First-principles data

formula  case  method  remark  result
a-InZnO (In:Zn = 1:3)  Zn atom (bonded to 4 O; 3.14 Å from the defect) at an O vacancy with one H 3.4 Å away (charge -1; as H on metal; the missing O was bonded to 4 Zn; the metals nearest to the vacant site are In at 1.8 Å, Zn at 1.9 Å, Zn at 1.9 Å, Zn at 2.7 Å and Zn at 3.1 Å)  HSE06 on r²SCAN geometries  such values missed their lab check; a learned potential made the glass; it may ionize in a larger cell; metals trap two of the electrons, and in HSE06 such forms are almost never as stable as charge +1  ⁶⁷Zn quadrupolar coupling constant C_Q 10.7 MHz
a-GaZnO (Ga:Zn = 1:5)  Zn atom (bonded to 4 O; 3.34 Å from the defect) at interstitial H (charge -1; as H on metal; nearest metals Zn at 1.7 Å, Zn at 2.0 Å, Zn at 2.4 Å, Zn at 2.5 Å and Zn at 2.9 Å)  HSE06 on r²SCAN geometries  such values missed their lab check; a learned potential made the glass; usually not the lowest form at this charge  ⁶⁷Zn quadrupolar coupling constant C_Q 24.7 MHz
amorphous multicomponent oxide with In, Ga and Zn cations in a mole ratio of 2:1:3  Zn atom (bonded to 4 O; 3.92 Å from the defect) at interstitial H (charge -1; as H on metal; nearest metals In at 1.9 Å, In at 2.0 Å, In at 3.0 Å, Zn at 3.5 Å and Zn at 3.6 Å)  LAK on r²SCAN geometries  such values missed their lab check; a learned potential made the glass; usually not the lowest form at this charge; includes a lasting rearrangement of the glass  ⁶⁷Zn quadrupolar coupling constant C_Q 20.7 MHz
amorphous Ga-Zn oxide (Ga:Zn = 1:2)  Zn atom (bonded to 4 O; 3.55 Å from the defect) at interstitial H (charge -1; as a hydroxyl; nearest metals Zn at 2.4 Å, Ga at 2.6 Å, Zn at 2.6 Å, Ga at 2.6 Å and Zn at 3.0 Å)  r²SCAN  such values missed their lab check; a learned potential made the glass; metals trap two of the electrons, and in HSE06 such forms are almost never as stable as charge +1; the sign means little, as η is near 1  ⁶⁷Zn quadrupolar coupling constant C_Q 22.5 MHz; asymmetry ηQ of the quadrupole coupling tensor 0.95